Calculated properties

1. heteroepitaxial Si0.5Ge0.5 on Si(001) constrained to the substrate's in-plane lattice constant, Ge atom (bonded to 3 Si at 2.39 to 2.48 Å; 2.0 Å from the defect's centre; 7.8 Å into the Si0.5Ge0.5 from the other interface) at a Si vacancy (charge -2; 7.7 Å into the Si0.5Ge0.5 from the interface) in a stack: r²SCAN ΔSCF on HSE06 geometries (remark: atoms' shifts narrowly missed their lab check; one small model of the interface; not converged with the cell's size) defect-induced shift in the Ge 2p binding energy of the same atom -1.04 eV